DFT results

* [Sn(C2H6O7P2)(OH)(H2O)]⁻ dissolved in water, distorted seesaw, singlet, ligand bound by 2 phosphoryl O, protonated at alcohol O and phosphoryl O ×2; ligand, in any protonation state: 1-hydroxyethane-1,1-diphosphonate: ωB97M-V/SMD//B3LYP-D4 with no outer waters HOMO energy -9.432 eV, LUMO energy (may be a diffuse state) 0.799 eV, continuum solvation energy -332.6 kJ/mol, dipole moment (about the center of mass) 18.20 D
* [Co(C4H5NO4)(H2O)3]⁰(aq), octahedral, quartet, ligand bound by 1 amine N and 2 carboxyl O; ligand, in any protonation state: L-aspartate: ωB97M-V/SMD//B3LYP-D4 with no outer waters HOMO energy -9.328 eV, LUMO energy (may be a diffuse state) 0.588 eV, continuum solvation energy -284.7 kJ/mol, dipole moment 23.55 D
* [Rh(C2H8N2)(H2O)4]3+ in water, octahedral, singlet, ligand bound by 2 amine N; ligand, in any protonation state: ethylenediamine: ωB97M-V/SMD//B3LYP-D4 with no outer waters HOMO energy -11.526 eV, LUMO energy (may be a diffuse state) -0.333 eV, continuum solvation energy -1877.5 kJ/mol, dipole moment (about the center of mass) 4.81 D
* [Co(C10H13N2O8)(H2O)]⁻ dissolved in water, distorted octahedral, quartet, ligand bound by 2 amine N and 3 carboxyl O, protonated at carboxyl O; ligand, in any protonation state: ethylenediaminetetraacetate: ωB97M-V/SMD//B3LYP-D4 with no outer waters HOMO energy -8.777 eV, LUMO energy (may be a diffuse state) 0.833 eV, continuum solvation energy -373.7 kJ/mol, dipole moment (about the center of mass) 19.10 D
* [Au(C10H13N2O8)(OH)]⁻ dissolved in water, distorted square pyramidal, singlet, ligand bound by 2 amine N and 2 carboxyl O, protonated at carboxyl O; ligand, in any protonation state: ethylenediaminetetraacetate: ωB97M-V/SMD//B3LYP-D4 with no outer waters HOMO energy -8.951 eV, LUMO energy (may be a diffuse state) -1.024 eV, continuum solvation energy -348.8 kJ/mol, dipole moment (about the center of mass) 15.59 D
* aqueous [TiCl(OH)4]²⁻, trigonal bipyramidal, doublet: ωB97M-V/SMD//B3LYP-D4 with no outer waters HOMO energy -6.515 eV, LUMO energy (may be a diffuse state) 0.796 eV, continuum solvation energy -854.3 kJ/mol, dipole moment (about the center of mass) 4.19 D
* [Zr(H3SiO4)2(OH)3(H2O)]⁻ dissolved in water, distorted octahedral, singlet, ligand bound by 2 O, protonated at O ×6; ligand, in any protonation state: silicate: ωB97M-V/SMD//B3LYP-D4 with no outer waters HOMO energy -10.478 eV, LUMO energy (may be a diffuse state) 0.556 eV, continuum solvation energy -341.5 kJ/mol, dipole moment (about the center of mass) 11.91 D